Calculated properties

Task: estimate the r2SCAN molecular dynamics result for the recoil ejection of Si(OH) from the surface of (0001) surface of β-Si3N4 bearing 6.0 OH and 6.0 NH per nm² (COM kick to Si(OH) along the outward normal, E_recoil = 22.09 eV, 3 Si-N bonds to slab, group's Si at depth 1.31 Å from topmost atom, A_cell = 1.50 nm², T = 0 K, one run).
Answer: rise of the Si(OH) (at 59.42 fs) 3.53 Å, rise of the Si(OH) (at 72.65 fs) 4.02 Å and rise of the Si(OH) (at 87.98 fs) 4.54 Å